Pd₄Sc₂YZn (R3̄m), lutetium on the yttrium site, 1 in every 4 substituted by r2SCAN -> density of states within about 0.4 eV of the Fermi level 0.586 states/eV per atom